First-principles data

With ωB97M-V//ωB97X-D3(BJ), we obtain for gaseous Zr(GeH3)(NMe2)3 (name: tris(dimethylamido)(germyl)zirconium) a proportion of Zr 4d character in the extra electron's orbital in the optimised anion structure of 85 %, a proportion of H 1s character in the extra electron's orbital in the optimised anion structure of 5 %, an excess-electron MO fraction outside the free atoms' occupied AO shells (optimized anion) of 4 % and a root-mean-square (RMS) radius of the orbital occupied by the extra electron in the geometry-optimized anion of 1.8 Å.